DFT results

- the first transition state in the aqueous cleavage of the Ge-Si bond of Ge(OSiH3)(SiH3)2-SiH3 (a cluster model of SiGe under its native oxide) by OH⁻, 3 further explicit waters, etchant at 1 mol/L, associative path; at this point: Ge-O forms and H transfer: ωB97M-V/SMD//B3LYP-D4 Ge-Si Wiberg bond order (bond to the leaving group) 0.96, intrinsic atomic orbital charge on the central Ge 0.31 e, intrinsic atomic orbital charge on the leaving Si 0.43 e, Ge-O Wiberg bond order (forming bond) 0.12
- second transition state of Ge-Si bond rupture in the wet etching of SiGe by aqueous HF2⁻ (cluster model Ge(OH)3-SiH3), 3 further explicit waters, etchant at 1 mol/L, associative path; at this point: Ge-Si breaks: ωB97M-V/SMD//B3LYP-D4 Ge-Si Wiberg bond order (bond to the leaving group) 0.07, intrinsic atomic orbital charge on the central Ge 1.81 e, intrinsic atomic orbital charge on the leaving Si -0.27 e
- the first intermediate in the aqueous cleavage of the Ge-Si bond of Ge(OH)2F-SiH3 (a cluster model of SiGe) by water, 3 further explicit waters, in pure water, associative path; at this point: adduct: ωB97M-V/SMD//B3LYP-D4 Ge-Si Wiberg bond order (bond to the leaving group) 0.91, intrinsic atomic orbital charge on the central Ge 1.34 e, intrinsic atomic orbital charge on the leaving Si 0.40 e
- the second intermediate in the aqueous oxidation of the Ge-Si bond of Ge(OH)3-SiH3 (a cluster model of SiGe) by peracetic acid, 3 further explicit waters, etchant at 1 mol/L, multistep oxidation; at this point: with the bond whole: ωB97M-V/SMD//B3LYP-D4 Ge-Si Wiberg bond order (bond to the leaving group) 0.80, intrinsic atomic orbital charge on the central Ge 1.23 e, intrinsic atomic orbital charge on the leaving Si 0.64 e